Relaxed structures from a DFT study of the reaction InCl(g) → InCl* (adsorption of a growth species) on clean AlAs(001)-c(4×4)β

They can include metastable forms, forms that only their symmetry keeps from distorting, and reference structures, such as a clean host or a free molecule. Many lattices were held, and may come from another functional. Learned potentials proposed many of the starting structures, and made any amorphous part.

A slab (24 Al, 38 As, 1 Cl, 12 H and 1 In atoms), relaxed in r2SCAN+rVV10 with the first 28 atoms held:
76
Lattice="11.331 0 0 0 11.331 0 0 0 27.5" pbc="T T F"
H 0.594 0.594 6
H 6.259 0.594 6
H 2.239 2.239 6
H 7.904 2.239 6
H 5.072 5.072 6
H 10.737 5.072 6
H 0.594 6.259 6
H 6.259 6.259 6
H 2.239 7.904 6
H 7.904 7.904 6
H 5.072 10.737 6
H 10.737 10.737 6
As 1.416 1.416 6.994
As 7.082 1.416 6.994
As 4.249 4.249 6.994
As 9.915 4.249 6.994
As 1.416 7.082 6.994
As 7.082 7.082 6.994
As 4.249 9.915 6.994
As 9.915 9.915 6.994
Al 2.833 0 8.41
Al 8.498 0 8.41
Al 0 2.833 8.41
Al 5.665 2.833 8.41
Al 2.833 5.665 8.41
Al 8.498 5.665 8.41
Al 0 8.498 8.41
Al 5.665 8.498 8.41
As 9.904 1.43 9.827
As 4.234 1.474 9.827
As 1.474 4.234 9.827
As 7.11 4.212 9.821
As 4.212 7.109 9.821
As 9.924 7.126 9.822
As 1.43 9.904 9.827
As 7.126 9.924 9.822
Al 0.037 0.037 11.25
Al 5.707 0.064 11.197
Al 5.622 5.621 11.182
Al 0.064 5.707 11.198
Al 8.63 8.63 11.246
Al 2.887 2.886 11.312
Al 8.549 2.859 11.262
Al 2.859 8.548 11.262
As 7.115 7.113 12.401
As 10.026 4.253 12.58
As 4.253 10.026 12.579
As 1.45 1.45 12.656
As 7.117 1.452 12.704
As 1.452 7.116 12.704
As 4.279 4.279 12.803
As 9.997 9.997 12.801
Al 8.531 5.718 13.756
Al 5.718 8.531 13.753
Al 2.882 0.046 14.105
Al 0.047 2.882 14.106
Al 8.613 0.181 14.203
Al 5.636 2.74 14.206
Al 2.74 5.634 14.206
Al 0.18 8.612 14.203
As 7.195 4.436 15.316
As 9.809 7.068 15.31
As 4.435 7.195 15.314
As 7.066 9.81 15.308
As 4.238 1.336 15.711
As 10.009 1.594 15.701
As 1.336 4.237 15.713
As 1.594 10.008 15.699
In 1.456 1.455 16.617
As 6.22 6.223 16.746
As 8.915 3.543 16.837
As 10.714 5.352 16.83
As 8.034 8.037 16.752
As 3.542 8.914 16.836
As 5.351 10.715 16.828
Cl 1.459 1.458 18.995

A slab (24 Al, 38 As, 1 Cl, 12 H and 1 In atoms), relaxed in r2SCAN+rVV10 with the first 28 atoms held:
76
Lattice="11.331 0 0 0 11.331 0 0 0 27.5" pbc="T T F"
H 0.594 0.594 6
H 6.259 0.594 6
H 2.239 2.239 6
H 7.904 2.239 6
H 5.072 5.072 6
H 10.737 5.072 6
H 0.594 6.259 6
H 6.259 6.259 6
H 2.239 7.904 6
H 7.904 7.904 6
H 5.072 10.737 6
H 10.737 10.737 6
As 1.416 1.416 6.994
As 7.082 1.416 6.994
As 4.249 4.249 6.994
As 9.915 4.249 6.994
As 1.416 7.082 6.994
As 7.082 7.082 6.994
As 4.249 9.915 6.994
As 9.915 9.915 6.994
Al 2.833 0 8.41
Al 8.498 0 8.41
Al 0 2.833 8.41
Al 5.665 2.833 8.41
Al 2.833 5.665 8.41
Al 8.498 5.665 8.41
Al 0 8.498 8.41
Al 5.665 8.498 8.41
As 9.887 1.442 9.83
As 4.247 1.474 9.823
As 7.097 4.226 9.825
As 1.463 4.251 9.83
As 4.237 7.089 9.82
As 9.914 7.136 9.826
As 1.429 9.891 9.823
As 7.147 9.898 9.819
Al 11.328 0.003 11.224
Al 5.75 0.066 11.168
Al 0.046 5.724 11.211
Al 5.67 5.662 11.234
Al 2.856 8.507 11.237
Al 2.926 2.931 11.285
Al 8.53 2.882 11.272
Al 8.598 8.586 11.295
As 1.44 1.466 12.534
As 4.303 9.976 12.482
As 9.915 4.364 12.578
As 7.151 7.085 12.564
As 7.126 1.44 12.715
As 1.464 7.106 12.721
As 4.323 4.291 12.814
As 9.989 9.957 12.812
Al 5.704 8.552 13.811
Al 2.903 0.023 13.866
Al 0 2.928 13.882
Al 8.534 5.721 14.07
Al 8.61 0.134 14.201
Al 5.781 2.855 14.236
Al 2.796 5.647 14.207
Al 0.067 8.477 14.237
As 4.303 7.343 15.385
As 6.922 9.955 15.377
As 4.119 1.402 15.468
As 10.132 1.586 15.532
As 1.349 4.117 15.535
As 1.533 10.128 15.466
As 7.166 4.399 15.602
As 9.846 7.099 15.603
In 1.464 1.452 16.504
As 9.051 3.385 16.835
As 10.877 5.213 16.826
As 3.325 9.119 16.803
As 5.146 10.941 16.794
As 5.916 6.699 17.094
As 7.577 8.353 17.088
Cl 1.599 1.31 18.849

A slab (24 Al, 38 As, 1 Cl, 12 H and 1 In atoms), relaxed in r2SCAN+rVV10 with the first 28 atoms held:
76
Lattice="11.331 0 0 0 11.331 0 0 0 27.5" pbc="T T F"
H 0.594 0.594 6
H 6.259 0.594 6
H 2.239 2.239 6
H 7.904 2.239 6
H 5.072 5.072 6
H 10.737 5.072 6
H 0.594 6.259 6
H 6.259 6.259 6
H 2.239 7.904 6
H 7.904 7.904 6
H 5.072 10.737 6
H 10.737 10.737 6
As 1.416 1.416 6.994
As 7.082 1.416 6.994
As 4.249 4.249 6.994
As 9.915 4.249 6.994
As 1.416 7.082 6.994
As 7.082 7.082 6.994
As 4.249 9.915 6.994
As 9.915 9.915 6.994
Al 2.833 0 8.41
Al 8.498 0 8.41
Al 0 2.833 8.41
Al 5.665 2.833 8.41
Al 2.833 5.665 8.41
Al 8.498 5.665 8.41
Al 0 8.498 8.41
Al 5.665 8.498 8.41
As 9.905 1.444 9.833
As 4.219 1.473 9.823
As 1.473 4.219 9.823
As 7.101 4.233 9.818
As 4.234 7.1 9.818
As 9.915 7.124 9.817
As 1.444 9.905 9.833
As 7.125 9.914 9.817
Al 0.036 0.036 11.241
Al 5.678 0.037 11.176
Al 5.619 5.619 11.224
Al 0.038 5.677 11.176
Al 2.903 2.903 11.325
Al 8.562 2.911 11.254
Al 2.911 8.561 11.254
Al 8.615 8.613 11.251
As 7.113 7.11 12.445
As 7.061 1.499 12.582
As 9.996 4.299 12.648
As 1.5 7.06 12.582
As 4.3 9.995 12.647
As 1.453 1.453 12.663
As 4.272 4.272 12.847
As 9.998 9.996 12.776
Al 8.467 5.736 13.888
Al 5.737 8.463 13.884
Al 8.488 0.202 14.032
Al 0.203 8.486 14.035
Al 2.939 0.114 14.095
Al 0.115 2.939 14.095
Al 5.649 2.688 14.216
Al 2.687 5.648 14.217
As 9.886 7.138 15.31
As 7.141 9.883 15.303
As 7.094 4.398 15.369
As 4.399 7.093 15.368
As 9.89 1.612 15.479
As 1.613 9.888 15.479
As 4.212 1.381 15.737
As 1.382 4.211 15.739
As 8.918 3.489 16.81
As 10.772 5.318 16.789
As 8.724 8.726 16.826
As 3.492 8.918 16.808
In 10.695 10.695 16.848
As 5.322 10.771 16.782
As 5.973 5.974 16.905
Cl 11.255 11.26 19.071

A slab (24 Al, 38 As, 1 Cl, 12 H and 1 In atoms), relaxed in r2SCAN+rVV10 with the first 28 atoms held:
76
Lattice="11.331 0 0 0 11.331 0 0 0 27.5" pbc="T T F"
H 0.594 0.594 6
H 6.259 0.594 6
H 2.239 2.239 6
H 7.904 2.239 6
H 5.072 5.072 6
H 10.737 5.072 6
H 0.594 6.259 6
H 6.259 6.259 6
H 2.239 7.904 6
H 7.904 7.904 6
H 5.072 10.737 6
H 10.737 10.737 6
As 1.416 1.416 6.994
As 7.082 1.416 6.994
As 4.249 4.249 6.994
As 9.915 4.249 6.994
As 1.416 7.082 6.994
As 7.082 7.082 6.994
As 4.249 9.915 6.994
As 9.915 9.915 6.994
Al 2.833 0 8.41
Al 8.498 0 8.41
Al 0 2.833 8.41
Al 5.665 2.833 8.41
Al 2.833 5.665 8.41
Al 8.498 5.665 8.41
Al 0 8.498 8.41
Al 5.665 8.498 8.41
As 9.918 1.432 9.825
As 4.235 1.458 9.833
As 1.46 4.234 9.833
As 7.11 4.223 9.816
As 4.223 7.11 9.816
As 9.903 7.135 9.82
As 1.432 9.918 9.825
As 7.136 9.903 9.82
Al 5.695 0.012 11.192
Al 8.576 2.89 11.242
Al 5.639 5.639 11.19
Al 0.013 5.694 11.192
Al 2.89 8.576 11.242
Al 0.02 0.019 11.268
Al 2.888 2.887 11.301
Al 8.635 8.634 11.287
As 7.119 7.119 12.447
As 7.171 1.404 12.584
As 1.404 7.171 12.584
As 1.45 1.449 12.664
As 9.978 4.286 12.652
As 4.287 9.978 12.652
As 4.279 4.278 12.778
As 10.003 10.003 12.851
Al 8.509 5.785 13.893
Al 5.786 8.509 13.893
Al 5.76 2.716 14.038
Al 2.716 5.76 14.036
Al 11.312 2.807 14.095
Al 2.807 11.312 14.096
Al 8.596 0.231 14.218
Al 0.231 8.595 14.217
As 7.117 4.356 15.317
As 4.357 7.116 15.315
As 9.843 7.167 15.375
As 7.167 9.842 15.376
As 4.353 1.315 15.486
As 1.316 4.353 15.485
As 10.031 1.546 15.733
As 1.547 10.029 15.733
As 8.935 3.483 16.798
As 10.764 5.337 16.804
As 5.527 5.526 16.828
As 3.483 8.933 16.798
As 5.337 10.761 16.805
In 3.558 3.558 16.86
As 8.333 8.331 16.938
Cl 3.005 3.006 19.086

A slab (24 Al, 38 As, 1 Cl, 12 H and 1 In atoms), relaxed in r2SCAN+rVV10 with the first 28 atoms held:
76
Lattice="11.331 0 0 0 11.331 0 0 0 27.5" pbc="T T F"
H 0.594 0.594 6
H 6.259 0.594 6
H 2.239 2.239 6
H 7.904 2.239 6
H 5.072 5.072 6
H 10.737 5.072 6
H 0.594 6.259 6
H 6.259 6.259 6
H 2.239 7.904 6
H 7.904 7.904 6
H 5.072 10.737 6
H 10.737 10.737 6
As 1.416 1.416 6.994
As 7.082 1.416 6.994
As 4.249 4.249 6.994
As 9.915 4.249 6.994
As 1.416 7.082 6.994
As 7.082 7.082 6.994
As 4.249 9.915 6.994
As 9.915 9.915 6.994
Al 2.833 0 8.41
Al 8.498 0 8.41
Al 0 2.833 8.41
Al 5.665 2.833 8.41
Al 2.833 5.665 8.41
Al 8.498 5.665 8.41
Al 0 8.498 8.41
Al 5.665 8.498 8.41
As 9.908 1.429 9.824
As 4.229 1.475 9.829
As 1.476 4.228 9.828
As 7.103 4.22 9.816
As 4.22 7.103 9.816
As 9.924 7.128 9.825
As 1.428 9.908 9.824
As 7.128 9.922 9.825
Al 5.701 0.061 11.195
Al 8.547 2.868 11.243
Al 5.624 5.625 11.195
Al 0.062 5.7 11.195
Al 2.869 8.547 11.244
Al 0.031 0.032 11.257
Al 2.888 2.888 11.325
Al 8.637 8.636 11.258
As 7.12 7.119 12.412
As 10.014 4.251 12.574
As 4.251 10.014 12.575
As 1.446 1.446 12.67
As 7.112 1.467 12.672
As 1.466 7.113 12.672
As 4.277 4.278 12.814
As 10.004 10.005 12.817
Al 8.537 5.724 13.767
Al 5.724 8.536 13.765
Al 2.852 0.004 14.093
Al 0.002 2.851 14.092
Al 8.622 0.245 14.179
Al 5.658 2.745 14.199
Al 2.745 5.66 14.197
Al 0.245 8.624 14.179
As 7.19 4.437 15.317
As 9.865 7.088 15.263
As 4.436 7.192 15.316
As 7.087 9.866 15.261
As 4.23 1.334 15.609
As 1.331 4.233 15.606
As 10.032 1.552 15.704
As 1.551 10.034 15.703
As 8.07 8.072 16.693
As 8.954 3.486 16.793
As 10.786 5.323 16.773
As 6.219 6.222 16.78
As 3.485 8.955 16.793
As 5.321 10.787 16.771
Cl 4.322 4.321 17.838
In 2.475 2.491 17.864

A slab (24 Al, 38 As, 1 Cl, 12 H and 1 In atoms), relaxed in r2SCAN+rVV10 with the first 28 atoms held:
76
Lattice="11.331 0 0 0 11.331 0 0 0 27.5" pbc="T T F"
H 0.594 0.594 6
H 6.259 0.594 6
H 2.239 2.239 6
H 7.904 2.239 6
H 5.072 5.072 6
H 10.737 5.072 6
H 0.594 6.259 6
H 6.259 6.259 6
H 2.239 7.904 6
H 7.904 7.904 6
H 5.072 10.737 6
H 10.737 10.737 6
As 1.416 1.416 6.994
As 7.082 1.416 6.994
As 4.249 4.249 6.994
As 9.915 4.249 6.994
As 1.416 7.082 6.994
As 7.082 7.082 6.994
As 4.249 9.915 6.994
As 9.915 9.915 6.994
Al 2.833 0 8.41
Al 8.498 0 8.41
Al 0 2.833 8.41
Al 5.665 2.833 8.41
Al 2.833 5.665 8.41
Al 8.498 5.665 8.41
Al 0 8.498 8.41
Al 5.665 8.498 8.41
As 9.909 1.429 9.826
As 4.228 1.474 9.827
As 1.475 4.227 9.826
As 7.11 4.215 9.822
As 4.215 7.109 9.821
As 9.921 7.127 9.821
As 1.429 9.911 9.827
As 7.126 9.921 9.823
Al 5.697 0.056 11.194
Al 5.621 5.622 11.188
Al 0.058 5.7 11.19
Al 0.036 0.038 11.26
Al 2.884 2.883 11.323
Al 8.557 2.865 11.259
Al 2.867 8.558 11.257
Al 8.631 8.63 11.252
As 7.114 7.114 12.414
As 10.036 4.246 12.591
As 4.243 10.036 12.596
As 7.116 1.447 12.675
As 1.444 1.451 12.682
As 1.449 7.118 12.667
As 4.278 4.274 12.8
As 10 10.001 12.801
Al 8.537 5.713 13.759
Al 5.72 8.541 13.761
Al 2.852 0.036 14.137
Al 0.055 2.887 14.137
Al 8.63 0.222 14.178
Al 5.62 2.693 14.177
Al 2.703 5.627 14.168
Al 0.217 8.623 14.177
As 7.176 4.401 15.286
As 9.835 7.083 15.279
As 4.402 7.185 15.276
As 7.089 9.832 15.301
As 4.185 1.397 15.685
As 10.045 1.538 15.697
As 1.409 4.218 15.691
As 1.522 10.027 15.701
As 6.206 6.211 16.711
As 5.275 10.791 16.743
As 8.974 3.493 16.766
As 10.831 5.344 16.764
As 8.042 8.031 16.757
As 3.436 8.921 16.783
In 7.314 1.243 18.1
Cl 8.789 10.753 18.815

A slab (24 Al, 38 As, 1 Cl, 12 H and 1 In atoms), relaxed in r2SCAN+rVV10 with the first 28 atoms held:
76
Lattice="11.331 0 0 0 11.331 0 0 0 27.5" pbc="T T F"
H 0.594 0.594 6
H 6.259 0.594 6
H 2.239 2.239 6
H 7.904 2.239 6
H 5.072 5.072 6
H 10.737 5.072 6
H 0.594 6.259 6
H 6.259 6.259 6
H 2.239 7.904 6
H 7.904 7.904 6
H 5.072 10.737 6
H 10.737 10.737 6
As 1.416 1.416 6.994
As 7.082 1.416 6.994
As 4.249 4.249 6.994
As 9.915 4.249 6.994
As 1.416 7.082 6.994
As 7.082 7.082 6.994
As 4.249 9.915 6.994
As 9.915 9.915 6.994
Al 2.833 0 8.41
Al 8.498 0 8.41
Al 0 2.833 8.41
Al 5.665 2.833 8.41
Al 2.833 5.665 8.41
Al 8.498 5.665 8.41
Al 0 8.498 8.41
Al 5.665 8.498 8.41
As 9.91 1.429 9.827
As 4.23 1.473 9.825
As 1.474 4.227 9.826
As 7.109 4.216 9.823
As 4.216 7.108 9.821
As 9.921 7.126 9.822
As 1.428 9.911 9.827
As 7.125 9.921 9.823
Al 5.699 0.058 11.195
Al 5.623 5.623 11.191
Al 0.057 5.698 11.193
Al 0.038 0.04 11.264
Al 2.888 2.883 11.319
Al 8.559 2.867 11.258
Al 2.866 8.556 11.255
Al 8.63 8.63 11.251
As 7.115 7.116 12.418
As 10.035 4.244 12.596
As 4.243 10.034 12.593
As 1.457 1.451 12.682
As 7.116 1.454 12.675
As 1.452 7.115 12.667
As 4.276 4.274 12.801
As 9.994 10.003 12.8
Al 8.532 5.709 13.764
Al 5.714 8.539 13.763
Al 2.865 0.036 14.14
Al 0.071 2.887 14.135
Al 8.627 0.229 14.179
Al 5.619 2.698 14.179
Al 2.706 5.628 14.176
Al 0.215 8.622 14.165
As 7.169 4.414 15.307
As 9.844 7.073 15.277
As 4.408 7.176 15.282
As 7.08 9.845 15.291
As 4.199 1.393 15.707
As 10.059 1.536 15.679
As 1.413 4.218 15.702
As 1.518 10.025 15.685
As 8.045 8.039 16.721
As 8.984 3.469 16.756
As 10.834 5.336 16.776
As 6.205 6.222 16.752
As 3.418 8.906 16.773
As 5.276 10.761 16.766
In 6.882 1.732 18.016
Cl 5.473 3.532 18.878
